{"compound": "spinel AgIn₅S₈", "method": "PET-MAD-S 1.6 (machine-learned potential)", "atomic volume [Å3/atom]": 23.0}
{"compound": "rhombohedral intermetallic Eu₄ZrAl₁₅", "space_group": "R3̄m", "method": "PBE+U", "atomic volume [Å3/atom]": 20.2}
{"compound": "cubic intermetallic AuGa₃", "space_group": "Pm3̄n", "method": "vdW-DF-cx", "atomic volume [Å3/atom]": 18.3}
{"compound": "rhombohedral CdIn₄As₄S", "space_group": "R3m", "system": "+0.5% biaxial strain in the (10-10) plane", "method": "LDA", "atomic volume [Å3/atom]": 27.2}